Calculated properties

- B2 VTc(111)/orthorhombic BiF₃(100) Schottky contact: r2SCAN+rVV10 with HSE06 band edges (remark: this method failed a lab check: a barrier's change between two metals on one substrate) electron barrier 3.06 eV, hole barrier 2.70 eV
- Mo(110) on NaF(001) (rock salt structure): r2SCAN+rVV10 with HSE06 band edges electron barrier 3.30 eV
- hexagonal NbN(101̄1)/rutile CoF₂(100) Schottky contact, fit 3: r2SCAN+rVV10 with HSE06 band edges (remark: this method failed a lab check: a barrier's change between two metals on one substrate) electron barrier 1.84 eV, hole barrier 3.13 eV
- monolayer ZrS3 on As(0001): r2SCAN+rVV10 with HSE06 band edges (remark: this method failed a lab check: a barrier's change between two contacts, against spectra) electron barrier 0.160 eV, hole barrier 1.86 eV
- Au(111) on SnO2(101) (rutile structure): r2SCAN+rVV10 with HSE06 band edges electron barrier 0.0654 eV; vs experimental value: Au on SnO2: Schottky barrier for electrons = 0.98 eV (298 K, photoresponse)
- NiAl(110) on a polar orthorhombic hafnia-structured ZrO₂(210) substrate: r2SCAN+rVV10 with HSE06 band edges electron barrier 1.82 eV
- Fm-3m LaSb(100) on R-3 NaBiO3(0001): r2SCAN+rVV10 with HSE06 band edges (remark: this method failed a lab check: a barrier's change between two metals on one substrate) electron barrier -0.739 eV, hole barrier 3.37 eV
- TaC(100) contact to single-layer SnO: r2SCAN+rVV10 with HSE06 band edges (remark: this method failed a lab check: a barrier's change between two contacts, against spectra) electron barrier 1.28 eV, hole barrier 2.70 eV
- Pt(100) contact to single-layer α-In₂Se₃ (octahedral In down): r2SCAN+rVV10 with HSE06 band edges (remark: the sheet didn't stay whole; this method failed a lab check: a barrier's change between two contacts, against spectra) electron barrier 0.239 eV, hole barrier 1.30 eV
- monolayer GaSe on ZrTe2: r2SCAN+rVV10 with HSE06 band edges (remark: this method failed a lab check: a barrier's change between two contacts, against spectra) electron barrier 1.59 eV, hole barrier 1.40 eV
- Os on Ge(110): r2SCAN with HSE06 band edges electron barrier 0.332 eV, hole barrier 0.321 eV; vs experimental value: Os on Ge: Schottky barrier for electrons = 0.4 eV (300 K, n-type, highest reported value)
- fcc Cu(100)/pyrochlore Ca₂Nb₂O₇(110) Schottky contact: r2SCAN+rVV10 with HSE06 band edges (remark: this method failed a lab check: a barrier's change between two metals on one substrate) electron barrier 0.806 eV, hole barrier 2.12 eV